{"formula": "Rb2MnF5", "sg": "P4/mmm", "case": "neutral Mn vacancy, 32-atom cell", "xc": "r2SCAN", "total spin magnetic moment of the cell [μ_B]": 1.085, "maximum site-projected spin moment [μ_B]": 3.337}
{"formula": "In6N2PAs3", "sg": "P1", "xc": "HISS", "calculated occupied-unoccupied gap [eV]": 0.196}
{"formula": "SrCaCo4Ga3B", "sg": "C2", "xc": "MACE-MPA-0 (machine-learned potential)", "bulk modulus B_0 [GPa]": 75}
{"formula": "TaSnSe2(11-20)", "sg": "P63/mmc", "case": "6.8 Å thin film", "xc": "r2SCAN", "surface energy per unit area [J m-2]": 0.81}
{"formula": "La3Pd2NiSn3", "sg": "P-62m", "xc": "PBEsol", "ΔH_f [eV per atom]": -0.88}
{"formula": "SrCaGe(10-10)", "sg": "P-62m", "case": "13.9 Å thin film", "xc": "PBEsol", "surface energy per unit area [J m-2]": 0.72}
{"formula": "Tl2CuAsO4", "sg": "P21", "case": "P dopant on an As site, 1 in every 4 substituted", "xc": "HSE06", "calculated largest spacing between adjacent energy levels near the Fermi level [eV]": 3.145, "calculated occupied-unoccupied gap [eV]": 3.145}
{"formula": "BaNiSi(001)", "sg": "Cmce", "case": "3.8 Å thin film", "xc": "r2SCAN", "CBM depth below vacuum [eV]": 3.80}
{"formula": "In2BiSe4", "sg": "Imma", "case": "Pb dopant on an In site (6-fold site), 1 in every 8 substituted", "xc": "r²SCAN+rVV10+SOC", "density of states N(E) averaged over approximately E_F ± 0.4 eV [states/eV per atom]": 0.235}
{"formula": "TaNb3AsP3", "sg": "Cm", "case": "Ge dopant on a P site (site 5 of 6), 1 in every 12 substituted", "xc": "r2SCAN", "energy of substitution [eV]": 1.88}
{"formula": "Rb3TaSe2Po2(110)", "sg": "Fmm2", "case": "21.2 Å thin film", "xc": "SCAN+rVV10", "remark": "doubtful: it includes the strain energy of another functional's geometry", "surface energy per unit area [J m-2]": 0.24}
{"formula": "Fe4Co(010)", "sg": "Fmmm", "case": "4.0 Å thin film", "xc": "optB88-vdW", "remark": "doubtful", "spin polarisation near the Fermi level [%]": -44.59}
{"formula": "Ir2CoNi", "case": "(100)-oriented film, thickness of about 7 Å, with substitution of the outermost Co by Ru", "xc": "r2SCAN", "remark": "doubtful", "WF [eV]": 5.19}
{"formula": "Au", "sg": "I4/mmm", "case": "substitutional Cd atom, 1 in every 36 substituted", "xc": "PBEsol+D3(BJ)", "density of states N(E) averaged over approximately E_F ± 0.4 eV [states/eV per atom]": 0.253}
{"formula": "V2FePt3", "sg": "Cmmm", "xc": "r2SCAN", "remark": "not the ground state", "lattice parameter a [Å]": 3.826, "b-axis lattice constant [Å]": 11.44, "lattice parameter c [Å]": 3.831, "theoretical density [g cm⁻³]": 14.71, "nearest-neighbor distance averaged over all atoms [Å]": 2.675, "separation of the closest pair of atoms [Å]": 2.647}
{"formula": "Mg2ZnN2(110)", "sg": "I4/mmm", "case": "8.8 Å thin film", "xc": "LDA", "remark": "doubtful: the cell isn't fully relaxed", "ionization potential [eV]": 4.47}
{"formula": "MgYCuP2", "sg": "P3m1", "xc": "HSE06", "calculated band-gap energy [eV]": 0.89}
{"formula": "CaCu2Zn2", "sg": "I4/mmm", "case": "neutral Ca vacancy, 25-atom cell", "xc": "r2SCAN", "density of states N(E) averaged over approximately E_F ± 0.4 eV [states/eV per atom]": 0.405}
{"formula": "Sr2PdGa10(101)", "sg": "I4/mmm", "case": "12.9 Å thin film", "xc": "r²SCAN+rVV10", "remark": "doubtful: it includes the strain energy of another functional's geometry", "surface energy per unit area [J m-2]": 1.06}
{"formula": "CSiGe2", "sg": "Pmn21", "xc": "r2SCAN", "density of states N(E) averaged over approximately E_F ± 0.4 eV [states/eV per atom]": 0.042, "enthalpy of mixing ΔH_mix from the Pmmn end members CSi3 and CGe3 [meV/atom]": 0.694}
{"formula": "NbMo7", "sg": "P4/mmm", "case": "vanadium dopant on a Nb site, 1 in every 4 substituted", "xc": "r2SCAN", "lattice parameter a [Å]": 4.465, "lattice parameter c [Å]": 6.317, "average bond length at the dopant site (8 nearest neighbors) [Å]": 2.712, "change in average atomic volume [%]": -0.865}
{"formula": "Cu2CdSnSSe3", "sg": "Cm", "xc": "r²SCAN0", "calculated occupied-unoccupied gap [eV]": 1.747}
{"formula": "KAcSeTe", "sg": "R3m", "case": "I dopant on a Se site, 1 in every 7 substituted", "xc": "DD-r²SCANH", "calculated largest spacing between adjacent energy levels near the Fermi level [eV]": 2.625, "total spin magnetic moment of the cell [μ_B]": 1, "maximum site-projected spin moment [μ_B]": 0.045}
{"formula": "Cd2Hg2Zn3Te7", "sg": "Cm", "case": "Bi dopant on a Te site (site 2 of 7), 1 in every 21 substituted", "xc": "HSE06", "remark": "doubtful: a missing or small moment may come from starting with too little spin, or none", "calculated largest spacing between adjacent energy levels near the Fermi level [eV]": 0.615, "calculated occupied-unoccupied gap [eV]": 0.000, "total spin magnetic moment of the cell [μ_B]": 0.000, "maximum site-projected spin moment [μ_B]": 0.000}